[CCSD(T)//ωB97X-D3(BJ)] gas-phase ion-pair formation e⁻ + Ti(OMe) → Ti⁺ + OCH3⁻ + e⁻ (remark: not checked against measurements; a ground state's spin is unsure): thermochemical onset at 0 K = 9.43 eV
[transition-state theory on r²SCAN+rVV10] a-Si3N4 with 4.3 NH2/nm² and 4.3 NH/nm², reaction [C6H4N3]* + HfCl4 → Cl* + [C6H4N3]HfCl3 at a full inhibitor layer of benzotriazole (bound by benzotriazole + NH2* → C6H4N3* + NH3; 3.4 per nm²), less one molecule per cell,, 1.16 nm² supercell, gas pressure 10 Pa (remark: not checked against measurements; its edge-sharing tetrahedra may be unusually reactive; one patch of a glass that a learned potential made; the slab has a lower form; with estimated vibrations): −k_B d ln k_des/d(1/T) of the gaseous product at 250 °C = 1.14 eV, log10 of the pre-exponential factor for product desorption in s⁻¹ at 250 °C = 20.4, log10[k_des(product) (s⁻¹)] at 250 °C = 9.4
[ωB97M-V//ωB97X-D3(BJ)] gas-phase dissociation BF3(PMe3)⁺ (in loosely held pieces) → BF3 + PMe3⁺ (remark: not checked against measurements): dissociation energy at 0 K = 0.13 eV
[r²SCAN+rVV10] short-circuited MoN(0001)/HfO2(111)/MoN(0001) capacitor with a polar Pca2_1 film and Mo-terminated electrodes, sharp-interface monodomain model, 6 cation planes, MoN (NiAs prototype) strained to the film's in-plane cell, cubic fluorite reference for P (remark: the same calculation in HSE06 missed its lab check; the electrode is strained by up to 5.9%): φ_Bn at the interface where P points from the electrode into the film = 1.67 eV, Schottky barrier for electrons Φ_Bn (P toward the contact) = 1.58 eV, hole barrier Φ_h at the interface with negative bound polarization charge = 3.27 eV, E_F − E_V at the interface that the polarisation points towards = 3.36 eV
[harmonic transition-state theory on optB88-vdW//rev-vdW-DF2] dissociation of cyclo[CH2CH2CHCHCH]* into CpH* and H* on the Ru(0001) surface (remark: the same calculation in rev-vdW-DF2 missed its lab check on barriers): log10 of the forward rate coefficient in s⁻¹ at 200 °C = 10.1, log10 of the forward rate coefficient in s⁻¹ at 300 °C = 10.7, log10 of the forward rate coefficient in s⁻¹ at 400 °C = 11.1, log10 k_b (s⁻¹ per site, unit coverages) at 300 °C = 6.0
[HSE] oxygen vacancy near the a-Al2O3/a-InGaZnO4 interface, at a depth of 0.7 Å in amorphous InGaZnO4 from interface 2, with 1 Al, 1 Ga and 1 In nearest neighbors (remark: one site in one model): total spin magnetisation in charge state +2 = 0.00 μ_B, closest Ga···In approach across the vacancy at charge state +2 = 3.46 Å
[rev-vdW-DF2//r²SCAN+rVV10] fluorinated monoclinic HfO2(-111), with 18.3 F per nm², ligand transfer F* + HCOOH → HCOO* + HF, which hands HCOO to a top Hf atom (originally bonded to 5 F and 3 O), 1.31 nm² cell (remark: r2SCAN+rVV10 missed its lab check on barriers; the product has a lower form; the saddle may be that of another motion; the starting site has a lower form; the surface is metastable, as it has a lower form): E_a,overall (largest rise from any state to a later one, incl. desorption) = 1.66 eV
[CCSD(T)//ωB97X-D3(BJ)] gas-phase ligand exchange between NbF5 and AlH3 to form NbHF4 and AlH2F (remark: not checked against measurements): H(products) − H(reactants) at 298 K = -31.4 kJ/mol
[DFT-LDA] monoclinic (P21/c) HfO2 with Gd on 12.5% and Ti on 6.25% of cation sites and compensating vacancies on 3.12% of O sites, unstressed, disorder represented by a single Hf26Gd4Ti2O62 quasirandom cell: average low-frequency dielectric constant at constant strain = 18.2, lowest principal static dielectric constant at constant strain = 15.0, ε_2^S (static, ε_1^S ≤ ε_2^S ≤ ε_3^S, principal values) = 19.0, maximum principal static dielectric constant, strain-clamped = 20.8
[ωB97M-V//ωB97X-D3(BJ)] the gas-phase ligand exchange ZrCl4 + SiH2I2 → ZrCl3I + SiH2ClI (remark: not checked against measurements): H(products) − H(reactants) at 298 K = 1.2 kJ/mol, free enthalpy of reaction Δ_rG at 100 °C and 1 bar = -4.1 kJ/mol, free enthalpy of reaction Δ_rG at 200 °C and 1 bar = -5.4 kJ/mol, free enthalpy of reaction Δ_rG at 300 °C and 1 bar = -6.6 kJ/mol, free enthalpy of reaction Δ_rG at 400 °C and 1 bar = -7.8 kJ/mol
[HSE06 on r²SCAN geometries] amorphous In-Zn oxide (In:Zn = 1:3), O atom (neighbours Zn at 1.90 Å (which has 4 O), Zn at 1.92 Å (3 O), Zn at 2.13 Å (5 O), Zn at 2.16 Å (5 O); 3.42 Å from the defect) at an O vacancy (charge +1; the missing O was bonded to 1 In and 3 Zn; nearest metals Zn at 1.8 Å, Zn at 2.0 Å, Zn at 2.4 Å, In at 2.6 Å and Zn at 3.1 Å) (remark: a learned potential made the glass; it may ionize in a larger cell; this form is never the stable one in HSE06): s-projected atomic spin population (PAW sphere) = 0.003 electrons, p contribution to the atom's net spin in its projector augmented-wave (PAW) sphere = 0.032 electrons
[RPBE//rev-vdW-DF2] NH2-covered Mo(110), in-plane cell area 1.12 nm²: adsorbate formation energy averaged over the layer, 10.7 nm⁻², with chemical potentials set by NH3(g) and H2(g) = -0.30 eV, adsorbate formation energy averaged over the layer, 12.5 nm⁻², with chemical potentials set by NH3(g) and H2(g) = -0.09 eV, adsorbate formation energy averaged over the layer, 14.3 nm⁻², with chemical potentials set by NH3(g) and H2(g) = 0.14 eV
[transition-state theory on optB88-vdW//r²SCAN+rVV10] amorphous Al2O3 with 7.2 OH per nm², reaction [CH3O3S]* + MoCl5 → Cl* + [CH3O3S]MoCl4 at a full inhibitor layer of methanesulfonic acid (bound by MeSO3H + OH* → CH3SO3* + H2O; 3.6 per nm²), less one molecule per cell,, 1.11 nm² cell, gas at 10 Pa (remark: not checked against measurements; from a constrained structure, not a true saddle; in the adsorbed product the ligand only bridges to the surface; one patch of a glass that a learned potential made; the slab has a lower form; with estimated vibrations): log10 of the site-normalised net rate (s⁻¹) at 250 °C, parallel reactions not considered = -1.0, log10 of the site-normalised net rate (s⁻¹) at 400 °C, parallel reactions not considered = 0.4, log10 of the site-normalised net rate (s⁻¹) at 550 °C, parallel reactions not considered = 1.0
[GGA-PBEsol] CaTiO3 perovskite, film orientation: (001), biaxial strain: -3%, SG: Pm (remark: not checked against measurements): strain energy E_strain relative to the zero-stress cell = 103.2 meV per formula unit, average in-plane stress (tensile positive) = -10.0 GPa
[RPBE//r²SCAN+rVV10] gaseous Ga(CH3)3 (remark: only r2SCAN+rVV10 has a lab check's verdict): dimerisation energy per dimer, negative if bound = 0.30 eV
[scalar-relativistic Hartree-Fock] Br–Ir pair (neutral atoms, isolated), lowest electronic state found, head-on collision, vs. center-of-mass energy (remark: not checked against measurements; lacks spin-orbit coupling, which matters here): closest-approach distance at 1 eV = 1.946 Å, closest-approach distance at 3 eV = 1.842 Å, closest-approach distance at 10 eV = 1.651 Å, closest-approach distance at 30 eV = 1.431 Å, closest-approach distance at 100 eV = 1.170 Å